Simulation summary

Within ωB97M-V/SMD//B3LYP-D4, the first transition state in the aqueous oxidation of the Si-As bond of SiF3-AsH2 (a cluster model of arsenic-doped silicon) by peracetic acid (3 further explicit waters, etchant at 1 mol/L, multistep oxidation; at this point: Si-O forms and H transfer) is found to have a Si-As Wiberg bond order (bond to the leaving group) of 0.96, an intrinsic atomic orbital charge on the central Si of 1.70 e, an intrinsic atomic orbital charge on the leaving As of -0.07 e and a Si-O Wiberg bond order (forming bond) of 0.29.